First-principles data

compound, space group, method, remark, result
Zr5Pb3O, #193, r2SCAN, -, percent change of axes for 1 percent of volume (a) 0.32; percent change of axes for 1 percent of volume (c) 0.36
BaNiO3-type BaTiS3, -, r2SCAN, -, percent change of axes for 1 percent of volume (a) 0.36; percent change of axes for 1 percent of volume (c) 0.27
Ba2MnAs2, #72, r2SCAN+rVV10, -, percent change of axes for 1 percent of volume (a) 0.35; percent change of axes for 1 percent of volume (b) 0.33; percent change of axes for 1 percent of volume (c) 0.32
BaSrTa2O7, #71, r2SCAN, -, percent change of axes for 1 percent of volume (a) 0.17; percent change of axes for 1 percent of volume (b) 0.20; percent change of axes for 1 percent of volume (c) 0.62
Mn7Pd9, #139, r2SCAN, -, percent change of axes for 1 percent of volume (a) 0.39; percent change of axes for 1 percent of volume (c) 0.21
C14 Laves phase YbCd2, -, r2SCAN, -, percent change of axes for 1 percent of volume (a) 0.34; percent change of axes for 1 percent of volume (c) 0.31
CaNi(SO4)2, #12, r2SCAN+U, -, percent change of axes for 1 percent of volume (a) 0.52; percent change of axes for 1 percent of volume (b) 0.11; percent change of axes for 1 percent of volume (c) 0.36
Nb4NiP, P4/mcc, r2SCAN, -, percent change of axes for 1 percent of volume (a) 0.33; percent change of axes for 1 percent of volume (c) 0.33
GdTa3O9, #11, r2SCAN, -, percent change of axes for 1 percent of volume (a) 0.33; percent change of axes for 1 percent of volume (b) 0.30; percent change of axes for 1 percent of volume (c) 0.37
LaSbTe, P4/nmm, r2SCAN+rVV10, "In frozen waves, with the same functional and other k-points, the mode nearest to the one at 112i cm⁻¹ lies at 67i, so that frequency is doubtful", percent change of axes for 1 percent of volume (a) 0.29; percent change of axes for 1 percent of volume (c) 0.43
SrSiTeO6, #149, r2SCAN, -, percent change of axes for 1 percent of volume (a) 0.19; percent change of axes for 1 percent of volume (c) 0.62
NbVF6, #2, r2SCAN+U, -, percent change of axes for 1 percent of volume (a) 0.52; percent change of axes for 1 percent of volume (b) 0.70; percent change of axes for 1 percent of volume (c) 0.06
jarosite (KFe3(SO4)2(OH)6), -, r2SCAN+U, -, percent change of axes for 1 percent of volume (a) 0.18; percent change of axes for 1 percent of volume (c) 0.64
FeAl(BO3)2, #148, r2SCAN+U, -, percent change of axes for 1 percent of volume (a) 0.24; percent change of axes for 1 percent of volume (c) 0.51
Gd2CuO4, Cmce, r2SCAN, -, percent change of axes for 1 percent of volume (a) 0.50; percent change of axes for 1 percent of volume (b) 0.26; percent change of axes for 1 percent of volume (c) 0.25
Nb10Si6C, P-31m, r2SCAN, -, percent change of axes for 1 percent of volume (a) 0.31; percent change of axes for 1 percent of volume (c) 0.38